r²SCAN+D4 run on Cd1 Mg2 O6 Zn3 (space group P3m1), +1.2% isotropic strain within the (112̄0) plane finished: calculated E_gap = 1.80 eV
LDA run on Ge2 S1 Te1 (space group Cm) finished: calculated E_gap = 0.40 eV
HSE run on Te1 Zn1 (space group P6₂22) finished: calculated E_gap = 1.17 eV [experiment: Te1 Zn1 (F-43m): band gap 2.26 eV (bulk)]
r²SCAN+rVV10 run on Cd1 Ge2 O5 Sn1 (space group P3m1) finished: calculated E_gap = 0.00 eV
GGA-PBE run on Al4 As3 Sb1 (space group R3m), P = 4 GPa finished: calculated E_gap = 0.56 eV
rev-vdW-DF2 run on Mo1 S1 Se3 Ti1 (space group P3m1), lattice fixed to that of TaMoSSe₃ finished: calculated E_gap = 0.00 eV
PBE0@PBE run on AsGa3N4 (space group P3m1) finished: calculated E_gap = 1.35 eV
HSE run on S1 Se4 Te1 Zn6 (space group P3m1) finished: calculated E_gap = 1.41 eV
GGA-PBE run on GeSb (space group Pm-3m) finished: calculated E_gap = 0.00 eV
PBE+D3(BJ) run on Janus PtSSe (space group P3m1), +1.6% isotropic strain within the (0001) plane finished: calculated E_gap = 0.00 eV
AM05 run on B6 N5 P1 (space group Cm), +1% isotropic strain within the (010) plane finished: calculated E_gap = 1.18 eV
r²SCAN run on CdZn7O8 (space group Amm2) finished: calculated E_gap = 0.89 eV
HSE03 run on La3 N3 O4 Ti2 (space group Immm) finished: calculated E_gap = 1.71 eV
GLLB-SC run on vacancy-ordered double perovskite Rb₂PtBr₆ (space group Fm3̄m), lattice fixed to that of Rb₂SeBr₆ finished: calculated E_gap = 2.48 eV
MS2 run on alpha-Ta₂C (space group P3̄m1), +1% isotropic strain within the (0001) plane finished: calculated E_gap = 0.00 eV [experiment: unstrained Ta2C (P-3m1): band gap 0 eV (a metal, no gap)]
GGA-PBE run on Nb1 Si8 Ta1 Ti2 (space group Pmm2) finished: calculated E_gap = 0.00 eV